Q: What does r2SCAN meta-GGA give for Hf₂Ta₅Co₆ (R3̄m)?
A: The electrons per atom (filled shells, Hf 5d) is 3.2, the band centre from the Fermi level (filled shells, Hf 5d) is -2.22 eV, the electrons per atom (filled shells, Ta 5d) is 4.1, the band centre from the Fermi level (filled shells, Ta 5d) is -2.43 eV, the electrons per atom (filled shells, Co 3d) is 7.8 and the band centre from the Fermi level (filled shells, Co 3d) is -2.27 eV.

Q: What does r2SCAN meta-GGA give for Mg₂Ir₅SnSi₂ (P4/mbm)?
A: The states at Fermi level with spin-orbit coupling is 0.25 per eV per atom.

Q: What does r2SCAN meta-GGA give for La₃ZnAl (Cmcm)?
A: The volume is 29.4 Å³ per atom.

Task: estimate the r2SCAN meta-GGA result for Li₃SrNbN₃ (R3̄).
Answer: distance to the next valence band 0.13 eV

Q: What does HSE06 hybrid DFT give for MgZnPdO₄ (Imma)?
A: The calculated least direct gap is 2.40 eV and the calculated band gap with spin-orbit coupling is 2.41 eV.

Q: What does r2SCAN meta-GGA give for SrCrN3 (Cmcm)?
A: The density is 4.33 g/cm³.

Task: estimate the HSE06 hybrid DFT result for Sr3Co2RuO9 (P1).
Answer: calculated least direct gap 0.93 eV

Q: What does r2SCAN meta-GGA give for CsMoO3(IO3) (Pna21)?
A: The gap slope with pressure is -82.1 meV/GPa, the calculated gap slope with log volume is 2.78 eV, the calculated least direct gap slope with log volume is 2.78 eV and the hydrostatic bulk modulus is 33.8 GPa.

Task: estimate the r²SCAN+rVV10 result for Cs3PrDy2S6 (C2/m).
Answer: electrons per atom (filled shells, Cs 5p) 6.0, band centre from the valence band top (filled shells, Cs 5p) -7.91 eV, electrons per atom (filled shells, Pr 5d) 1.8, electrons per atom (filled shells, Dy 5d) 1.8, electrons per atom (filled shells, S 3p) 4.9 and band centre from the valence band top (filled shells, S 3p) -1.30 eV

Q: What does r2SCAN meta-GGA give for Na₄SnO₄ (Cmcm)?
A: The calculated least direct gap is 2.66 eV and the calculated band gap with spin-orbit coupling is 2.66 eV.

Task: estimate the r2SCAN meta-GGA result for HfAuZn₁₁ (C2/m).
Answer: resistivity times mean free path along worst axis 22.8 ×10⁻¹⁶ Ω m²

Task: estimate the r2SCAN meta-GGA result for Ta5W4Ru (P4/mmm).
Answer: shear modulus 93.4 GPa, Young's modulus 251 GPa, Poisson ratio 0.34, density 17.4 g/cm³, hydrostatic bulk modulus 263 GPa and universal anisotropy index 0.15